First-principles data

Crystal; Space group; Case; Theory; Remark; E_rel (reference: C2/m ordering, 71% unlike pairs) [meV/atom]
monoclinic In1 N3 Sc1 Y1; C2/m; C2/m configuration, 57% heteroatomic pairs; HSE06; doubtful: it includes the strain energy of another functional's geometry; -14.17